rev-vdW-DF2+U gives Be3Hg2ZnS6 (P3m1) a calculated E<sub>g</sub> (direct) of 0.309 eV.
r²SCAN gives V<sub>2</sub>Ir<sub>3</sub>Ga (P4/mmm) a N(E) within ~0.2 eV of E<sub>F</sub> of 0.766 states/eV per atom, an intraband plasma frequency ω<sub>p</sub> (isotropic average) of 5.830 eV, an unscreened plasma energy in the basal plane of 6.175 eV, a c-axis Drude plasma frequency of 5.070 eV, an orientationally averaged ρλ figure of merit of 7.877 10⁻¹⁶ Ω m² and an ab-plane ρ × λ of 6.775 10⁻¹⁶ Ω m².
rigid-ion Morse (force field) gives Ca<sub>2</sub>SiO<sub>4</sub> (P2<sub>1</sub>/m) (remark: doubtful) a θ<sub>D</sub> from elastic constants of 534.7 K.
r2SCAN+D4 predicts that In<sub>3</sub>AlAs<sub>4</sub> (R3m) (uniaxially strained by +2.4% along [11-20]) has a V/N of 27.0 Å3/atom.